monoclinic Al5PNAsSb2 (space group Cm); optB88-vdW (remark: doubtful: it includes the strain energy of another functional's geometry); ΔHf: -0.5 eV atom⁻¹
orthorhombic CuHg2GaSe4 (space group Fmm2); DFT-r2SCAN; lattice parameter a: 8.250 Å; lattice parameter b: 8.253 Å; unit-cell edge length c: 12.00 Å; theoretical density: 6.913 g/cm^3; mean nearest-neighbor separation: 2.493 Å; Hg–neighbour distance averaged over the 4 closest atoms: 2.673 Å
monoclinic AlInB4SbAs5 (space group Cm); vdW-DF-C09; computed band gap Eg: 0.0 eV
ilmenite-type NaMnCl3 (10-11) surface, 10.8 Å thin film; DFT (LDA) (remark: doubtful: it includes the strain energy of another functional's geometry); surface energy: 0.4 J/m^2
HgBr2 (space group P-3m1), sheet, 3 layers; DFT (LDA); ionization potential (IP): 7.1 eV
orthorhombic Al3P2Sb (space group Imm2); PET-OMat-S (machine-learned potential); mean atomic volume: 24 Å³ per atom
rhombohedral Co2Ni4Al9 (space group R3); MEAM (force field); mean atomic volume: 14 Å³ per atom
monoclinic LaYFe2CGe2 (space group Cm); DFT-PBEsol; K0: 112 GPa